Calculated properties

reaction Ru(MeCp)2(g) + 6 N2H4(g) → Ru(s) + 12 HCN(g) + 13 H2(g); rev-vdW-DF2 (remark: this method missed its lab check, putting depositions too far uphill); reaction energy without zero-point or thermal corrections: 14.28 eV; ΔG at 200 °C with each gas at 1 bar: -1.53 eV; ΔG at 300 °C with each gas at 1 bar: -4.07 eV; ΔG at 400 °C with each gas at 1 bar: -6.65 eV
reaction Rh(Me-amd)(CO)2(g) → Rh(s) + CH3NCCH2(g) + HCN(g) + 2 CO(g) + 3/2 H2(g), Me-amd: N,N'-dimethylacetamidinate; r2SCAN+rVV10//rev-vdW-DF2 (remark: this method missed its lab check, putting depositions too far uphill); reaction energy without zero-point or thermal corrections: 5.04 eV; ΔG at 200 °C with each gas at 1 bar: 1.42 eV; ΔG at 300 °C with each gas at 1 bar: 0.78 eV; ΔG at 400 °C with each gas at 1 bar: 0.15 eV
net ALD reaction Mo(CH$_{2}$CHCHCH$_{2}$)$_{3}$ (g) + 3/2 NH$_{3}$ (g) → Mo (s) + 21/4 C$_{2}$H$_{4}$ (g) + 3/2 HCN (g); rev-vdW-DF2 (remark: this method missed its lab check, putting depositions too far uphill); reaction energy without zero-point or thermal corrections: 3.26 eV; ΔG at 200 °C with each gas at 1 bar: -0.71 eV; ΔG at 300 °C with each gas at 1 bar: -1.46 eV; ΔG at 400 °C with each gas at 1 bar: -2.20 eV
reaction Ir(acac)(CO)2(g) + 9/2 CH3OH(g) → Ir(s) + 4 CH3CHO(g) + 7/2 HCHO(g) + H2O(g), acac: acetylacetonate; RPBE//rev-vdW-DF2 (remark: this method missed its lab check, putting depositions too far uphill); reaction energy without zero-point or thermal corrections: 2.94 eV; ΔG at 200 °C with each gas at 1 bar: 0.09 eV; ΔG at 300 °C with each gas at 1 bar: -0.38 eV; ΔG at 400 °C with each gas at 1 bar: -0.86 eV